{"compound": "Ag1 Mg1 Pd1 Sc1", "space_group": "#216", "method": "r2SCAN", "elastic constant (C11) [GPa]": 126, "elastic constant (C12) [GPa]": 80.7, "elastic constant (C44) [GPa]": 40.1}
{"compound": "Se6 Te1 Ti3", "space_group": "#164", "method": "r²SCAN+rVV10", "remark": "elastically unstable", "elastic constant (C11) [GPa]": 103, "elastic constant (C12) [GPa]": 31.6, "elastic constant (C13) [GPa]": 9.9, "elastic constant (C33) [GPa]": 34.0, "elastic constant (C44) [GPa]": -1.2, "elastic constant (C14) [GPa]": 1.8}
{"compound": "ordered Ta1.5Nb1.5Sn", "space_group": "#155", "method": "r2SCAN", "elastic constant (C11) [GPa]": 205, "elastic constant (C12) [GPa]": 166, "elastic constant (C13) [GPa]": 170, "elastic constant (C33) [GPa]": 206, "elastic constant (C44) [GPa]": 47.8, "elastic constant (C14) [GPa]": 18.6}
{"compound": "Ca5 Mg2 Zn1", "space_group": "#55", "method": "r2SCAN", "elastic constant (C44) [GPa]": 18.2, "elastic constant (C55) [GPa]": 19.0, "elastic constant (C66) [GPa]": 6.1}
{"compound": "BiAsO3", "space_group": "P21/c", "method": "r²SCAN+rVV10", "elastic constant (C46) [GPa]": -7.3}
{"compound": "Ag1 K2 S4 Sb1", "space_group": "#34", "method": "r²SCAN+rVV10", "elastic constant (C44) [GPa]": 11.0, "elastic constant (C55) [GPa]": 13.2, "elastic constant (C66) [GPa]": 17.3}
{"compound": "CaIrZnAl", "space_group": "C2/m", "method": "r2SCAN", "elastic constant (C44) [GPa]": 37.2, "elastic constant (C55) [GPa]": 29.9, "elastic constant (C66) [GPa]": 30.5, "elastic constant (C15) [GPa]": -3.0, "elastic constant (C25) [GPa]": -0.3, "elastic constant (C35) [GPa]": 7.0}
{"compound": "Ba2Ru4Ge3As", "space_group": "Amm2", "method": "r2SCAN", "elastic constant (C44) [GPa]": 47.0, "elastic constant (C55) [GPa]": 46.9, "elastic constant (C66) [GPa]": 53.8}
{"compound": "In2 Se1", "space_group": "#12", "method": "r²SCAN+rVV10", "elastic constant (C46) [GPa]": 4.9}
{"compound": "As1 Ge1 Hf2", "space_group": "#123", "method": "r2SCAN", "elastic constant (C11) [GPa]": 222, "elastic constant (C12) [GPa]": 127, "elastic constant (C13) [GPa]": 37.9, "elastic constant (C33) [GPa]": 313, "elastic constant (C44) [GPa]": 49.8, "elastic constant (C66) [GPa]": 136}
{"compound": "Al1 Cu1 Ir1 Nb1", "space_group": "#216", "method": "r2SCAN", "elastic constant (C11) [GPa]": 225, "elastic constant (C12) [GPa]": 207, "elastic constant (C44) [GPa]": 90.7}
{"compound": "O3 Se1 Sr1", "space_group": "#11", "method": "r2SCAN", "elastic constant (C46) [GPa]": 10.3}
{"compound": "Ge4 Sr3 Zn4", "space_group": "#71", "method": "r2SCAN", "elastic constant (C44) [GPa]": 37.5, "elastic constant (C55) [GPa]": 52.6, "elastic constant (C66) [GPa]": 34.5}
{"compound": "As2 Ba2 N1 Ni2", "space_group": "#12", "method": "r2SCAN", "elastic constant (C46) [GPa]": 5.3}
{"compound": "Li3RhF6", "space_group": "R-3", "method": "r2SCAN", "elastic constant (C11) [GPa]": 88.1, "elastic constant (C12) [GPa]": 47.4, "elastic constant (C13) [GPa]": 42.7, "elastic constant (C33) [GPa]": 73.8, "elastic constant (C44) [GPa]": 30.5, "elastic constant (C14) [GPa]": -5.6}
{"compound": "Ir2 Mo1 Zn1", "space_group": "#123", "method": "r2SCAN", "elastic constant (C11) [GPa]": 508, "elastic constant (C12) [GPa]": 119, "elastic constant (C13) [GPa]": 203, "elastic constant (C33) [GPa]": 338, "elastic constant (C44) [GPa]": 164, "elastic constant (C66) [GPa]": 114}
{"compound": "C8H8N2S", "space_group": "P-1", "method": "r²SCAN+rVV10", "elastic constant (C44) [GPa]": 4.5, "elastic constant (C55) [GPa]": 9.9, "elastic constant (C66) [GPa]": 10.3, "elastic constant (C14) [GPa]": 0.4, "elastic constant (C15) [GPa]": 1.1, "elastic constant (C16) [GPa]": -8.5}
{"compound": "Ag1 Ba2 Rh1", "space_group": "#11", "method": "r2SCAN", "elastic constant (C44) [GPa]": 11.8, "elastic constant (C55) [GPa]": 12.2, "elastic constant (C66) [GPa]": 14.5, "elastic constant (C15) [GPa]": -4.1, "elastic constant (C25) [GPa]": 1.0, "elastic constant (C35) [GPa]": -2.2}
{"compound": "C9H9NO3S", "space_group": "#2", "method": "r²SCAN+rVV10", "elastic constant (C45) [GPa]": 1.2, "elastic constant (C46) [GPa]": -0.2, "elastic constant (C56) [GPa]": 0.5}
{"compound": "Cu2 Ge1 Mg1 Se4", "space_group": "#121", "method": "r2SCAN", "elastic constant (C11) [GPa]": 85.2, "elastic constant (C12) [GPa]": 55.4, "elastic constant (C13) [GPa]": 52.1, "elastic constant (C33) [GPa]": 80.3, "elastic constant (C44) [GPa]": 34.6, "elastic constant (C66) [GPa]": 35.8}
{"compound": "BaTm2O4", "space_group": "Pnma", "method": "r2SCAN", "elastic constant (C44) [GPa]": 69.1, "elastic constant (C55) [GPa]": 68.9, "elastic constant (C66) [GPa]": 63.5}
{"compound": "Ca1 S2 Se2 Y2", "space_group": "#10", "method": "r²SCAN+rVV10", "elastic constant (C46) [GPa]": 7.6}
{"compound": "KC6HO4Cl2·2H2O", "space_group": "P21/c", "method": "r²SCAN+rVV10", "elastic constant (C44) [GPa]": 8.8, "elastic constant (C55) [GPa]": 8.4, "elastic constant (C66) [GPa]": 11.1, "elastic constant (C15) [GPa]": 7.8, "elastic constant (C25) [GPa]": 1.9, "elastic constant (C35) [GPa]": 1.5}
{"compound": "wurtz-kesterite Ag2CdSnS4", "method": "r²SCAN+rVV10", "elastic constant (C44) [GPa]": 11.0, "elastic constant (C55) [GPa]": 11.6, "elastic constant (C66) [GPa]": 10.5, "elastic constant (C15) [GPa]": -0.6, "elastic constant (C25) [GPa]": -0.3, "elastic constant (C35) [GPa]": -0.5}